Q: What does r2SCAN's bands fitted to HSE06's (with spin-orbit coupling) give for Sb2Te3 (Pnma)?
A: The energy gap E<sub>g</sub> of the band structure used, at the HSE06+SOC level is 0.53 eV.

Q: What does Boltzmann equation in r2SCAN give for Cd<sub>3</sub>BeTe<sub>4</sub> (#215)?
A: The κ<sub>L</sub>,max/κ<sub>L</sub>,min at 300 K (r2SCAN, BTE) is 1.00, the lowest directional κ<sub>L</sub> at 300 K (r2SCAN, phonon BTE) is 4.71 W m-1 K-1, the mean phonon Γ/ω (r2SCAN, 300 K) is 1.2 % and the average lattice thermal conductivity at 300 K from the Boltzmann transport equation with r2SCAN is 4.71 W m-1 K-1.

Q: What does r2SCAN meta-GGA give for YAuSi (#194)?
A: The mass per unit volume is 8.40 g/cm^3, the E<sub>compound</sub> − E<sub>competing</sub> phases is -28 meV per atom, the E<sub>coh</sub> is 4.98 eV/atom and the density of states at the Fermi level is 0.44 per eV per atom.

Q: What does r2SCAN+rVV10 give for TbAl<sub>2</sub>Ge<sub>2</sub> (#164) (remark: 4f levels left out)?
A: The calculated band gap E<sub>g</sub> is 0.00 eV.

Q: What does r2SCAN+rVV10 give for Mg<sub>2</sub>TeS (#160)?
A: The phonon thermal conductivity κ<sub>ph</sub> in the direction where it is highest, from the Boltzmann equation with r2SCAN at 300 K is 12.86 W m-1 K-1.

Q: What does isotropic Eliashberg theory in r2SCAN give for Sm<sub>3</sub>Ga<sub>2</sub>Sn<sub>3</sub> (#63)?
A: The r2SCAN superconducting transition temperature from isotropic Eliashberg theory is 0.0 K.

Q: What does r2SCAN+D4 give for Pt<sub>2</sub>S<sub>3</sub> (#65)?
A: The bulk modulus is 131 GPa.

Task: estimate the strained cells' levels (r2SCAN, without spin-orbit coupling) result for NaNiIO<sub>6</sub> (#149).
Answer: electron deformation potential 2.7 eV

Q: What does r2SCAN+rVV10 give for SrGeSe<sub>2</sub> (#14)?
A: The formation energy per atom is -1.29 eV/atom.

Task: estimate the HSE06 with spin-orbit coupling where it matters, averaged at 300 K, over all directions result for ZnInAsTe (#160).
Answer: average hole effective mass (HSE06) 0.48 m0

Q: What does r2SCAN+U give for zircon-type HoCrO<sub>4</sub> (remark: 4f moments left out)?
A: The magnetic moment per atom is 0.17 μ_B/atom.

Q: What does HSE06 hybrid DFT give for CaSb<sub>2</sub>Te<sub>4</sub> (#166)?
A: The calculated band gap E<sub>g</sub> is 0.71 eV.

Task: estimate the MPB, on r2SCAN with the gap of HSE06 result for Al4SiC4 (P63mc) (remark: the shortest wavelength that was tried).
Answer: shortest wavelength with anomalous dispersion in a waveguide 713 nm

Task: estimate the AMSET without the carriers' screening of phonons (r2SCAN's bands fitted to HSE06's, with spin-orbit coupling) result for K2NiF4-type Ba<sub>2</sub>SnO<sub>4</sub>.
Answer: relative contribution of polar optical phonons to electron scattering in the pure crystal at 900 K 98 %, thermoelectric power factor (PF) anisotropy ratio, best/worst axis, with electron doping optimised for the best axis (AMSET, T = 900 K) 3.4, AMSET power factor at 900 K and optimal electron doping along the most favourable axis 2.4 μW/(cm K²), electrical conductivity at an electron concentration of 10¹⁹ cm⁻³ and 900 K (AMSET) 11 S/cm and μ<sub>e</sub> (n = 10¹⁹ cm⁻³, 900 K, AMSET) 7 cm2/V·s

Q: What does optB86b-vdW give for Zr4ON3 (Cmmm)?
A: The formation energy per atom is -2.15 eV/atom.

Task: estimate the linear response in r2SCAN result for Sc<sub>2</sub>Zr<sub>3</sub>N<sub>4</sub> (#12).
Answer: electron-phonon coupling constant λ (r2SCAN) 0.51

Q: What does HSE06 hybrid DFT give for In<sub>2</sub>F<sub>3</sub> (#12)?
A: The n-type Fermi surface complexity factor N<sub>v</sub>*K* from HSE06 is 1, the HSE06 electron effective mass along the lightest direction is 0.41 m0, the effective mass m* of electrons along the axis of largest mass from the HSE06 hybrid functional is 0.74 m0, the minimum same-k energy spacing from the lowest conduction band to the next near the conduction band minimum in HSE06 is 2.23 eV, the assured HSE06 conduction-band complexity factor is 1 and the assured electron density-of-states effective mass (HSE06) is 0.57 m0.

Task: estimate the r2SCAN meta-GGA result for NbRh2 (Cmmm).
Answer: plasma energy ħω_p (r2SCAN) 4.18 eV, electrical resistivity of a square nanowire 8 nm wide at 300 K (r2SCAN) 24.3 uOhm cm, electron-phonon resistivity at 77 K in the Ziman approximation 3.06 uOhm cm, r2SCAN Drude scattering time τ at 300 K 12.9 fs, temperature coefficient of resistivity (TCR) due to electron-phonon scattering at 300 K, calculated with r2SCAN 0.366 % per K and resistivity anisotropy ρ<sub>max</sub>/ρ<sub>min</sub> (r2SCAN) 1.98

Q: What does r2SCAN+rVV10 give for a (103)-oriented Pd<sub>7</sub>InGa<sub>2</sub> surface (#139)?
A: The work function is 4.72 eV.

Q: What does r2SCAN meta-GGA give for LaNi<sub>4</sub>As<sub>2</sub> (#136)?
A: The mass per unit volume is 8.36 g/cm^3, the E<sub>compound</sub> − E<sub>competing</sub> phases is 91 meV per atom, the E<sub>coh</sub> is 4.62 eV/atom and the density of states at the Fermi level is 0.82 per eV per atom.

Q: What does r2SCAN, with HSE06's ε∞ give for Gd3GaO6 (Cmc21)?
A: The total (electronic + ionic) dielectric constant is 14.5.
When Gd0.3Ga0.1O0.6 (alloy) is measured, the static permittivity is 20.8 (film, stack on GaAs including 1 nm Ga2O3 template layer, quasi-static C-V).

Q: What does r2SCAN meta-GGA give for Sc<sub>6</sub>GeS<sub>3</sub> (#12)?
A: The bulk modulus is 77 GPa.

Q: What does r2SCAN+DMFT at 600 K with a fixed double counting give for Fe<sub>5</sub>Sn (#164)?
A: The resistivity change with the assumed scattering rate scaled by 0.1 is 4 %, the S²σ (paramagnetic, DMFT, T = 600 K) is 0.0 μW/(cm K²) and the paramagnetic DMFT electronic thermal conductivity at 600 K is 10.5 W m-1 K-1.

Task: estimate the r2SCAN+rVV10 result for La<sub>2</sub>OSe<sub>2</sub> (#14).
Answer: r2SCAN-BTE κ<sub>l</sub> ∥ a at 300 K 2.27 W m-1 K-1, b-axis κ<sub>l</sub> at T = 300 K obtained by solving the BTE with the r²SCAN functional 2.88 W m-1 K-1, r2SCAN BTE lattice thermal conductivity along c at 300 K 2.63 W m-1 K-1, mean free path above which phonons carry half of the heat at 300 K (Boltzmann transport, r²SCAN) 33.7 nm, isotope-pure κ<sub>ph</sub> at T = 300 K, averaged over directions (BTE, r2SCAN) 2.59 W m-1 K-1 and relative weight of four-phonon processes in the scattering of heat-conducting phonons at 300 K (r2SCAN Boltzmann transport) 4.6 %

Task: estimate the r2SCAN meta-GGA result for GaAlSb<sub>2</sub> (#160).
Answer: total (electronic + ionic) dielectric constant 14.0

Task: estimate the r2SCAN, harmonic result for ZnBeO<sub>2</sub> (#33).
Answer: frequency of the lowest-lying optic mode at the Brillouin-zone centre (r²SCAN, imaginary taken as negative) 128 cm⁻¹, r2SCAN frequency of the highest-lying Γ phonon before the LO-TO correction 816 cm⁻¹, softest cell-doubling zone-boundary phonon in r2SCAN (imaginary frequencies given as negative) 99 cm⁻¹, largest imaginary phonon frequency (r2SCAN, given as negative, 0 if none) 0 cm⁻¹, highest frequency in the r²SCAN phonon dispersion 917 cm⁻¹ and phonon DOS centroid (r2SCAN) 464 cm⁻¹

Task: estimate the HSE06 hybrid DFT result for Li<sub>2</sub>SrGeTe<sub>4</sub> (#121).
Answer: calculated band gap E<sub>g</sub> 0.81 eV

Q: What does r2SCAN meta-GGA give for β-AgGaO<sub>2</sub>?
A: The phonon thermal conductivity κ<sub>ph</sub> in the direction where it is highest, from the Boltzmann equation with r2SCAN at 300 K is 0.99 W m-1 K-1.

Q: What does r2SCAN meta-GGA give for the (110) surface of CaAl2SiN4 (I-42m)?
A: The surface energy γ is 1.92 J m-2.

Task: estimate the linear response in r2SCAN result for MgZr4N5 (I4/m).
Answer: electron-phonon interaction constant λ 0.51

Q: What does r2SCAN meta-GGA give for the (010) surface of Ti2SnO6 (Pnnm)?
A: The surface energy γ is 1.14 J m-2.

Q: What does r2SCAN, Reuss's bound at 300 K give for VSiO3 (C2/c)?
A: The bulk modulus (Reuss bound) at 300 K calculated with r²SCAN is 140.3 GPa.